First-principles data

cubic InAs [#216], in hydrostatic tension by GGA-PBEsol -> hydrostatic tensile stress (at 12% mean linear strain) 8.29 GPa, hydrostatic tensile stress (at 14% mean linear strain) 8.39 GPa, hydrostatic tensile stress (at 16% mean linear strain) 8.34 GPa, hydrostatic tensile stress (at 18% mean linear strain) 8.17 GPa